Computed values

Q: What does B2GP-PLYP-D3(BJ)//ωB97X-D3(BJ) give for the gas-phase dissociative electron attachment e⁻ + n-C3F7OCH3 → n-C3F7⁻ + OCH3 (parent molecule: heptafluoropropyl methyl ether) (remark: not checked against measurements)?
A: The thermochemical threshold Eth(0 K) is 2.28 eV.

Q: What does RPA@PBEsol//r2SCAN+rVV10 give for adsorbed H2S on clean Pnma NiSi(010), with b the shortest cell edge (0.89 intact molecules per nm²) (remark: not checked against measurements; the thin slab distorts; the surface is metastable, as it has a lower form; at best metastable, as a reacted form is lower in r2SCAN+rVV10; a bond of the surface opens)?
A: The E_ads (negative for stable adsorption) is -0.67 eV.